Computed values

HgZnSeTe (space group R3m, rhombohedral), (112̄0)-oriented surface, film thickness 8.6 Å | DFT (PBEsol) | VBM depth below vacuum: 5.31 eV
Na₆BiSbO₈ (space group P2, monoclinic) | PBE+D3 (remark: doubtful: it includes the strain energy of another functional's geometry) | ΔH_mix relative to Na₃BiO₄ (P2/c) and Na₃SbO₄ (P2/c): 0.594 meV per atom
RbInTe2, (101) film, about 8 Å thick, with K for the outermost Rb | DFT (PBEsol) | VBM depth below vacuum: 4.78 eV
CsKTl₂O₂ (space group P1̄, triclinic) | DFT (PBEsol) | reciprocal of the direction-averaged inverse hole effective mass: 1.509 m₀ | arithmetic mean of the Voigt and Reuss shear moduli: 10.69 GPa | E_Hill: 27.15 GPa | largest normal-mode wavenumber at the simulation cell's Brillouin-zone center: 357.1 1/cm | ΔH_mix relative to KTlO (C2/m) and CsTlO (C2/m): 11.33 meV per atom | VRH Poisson's ratio: 0.270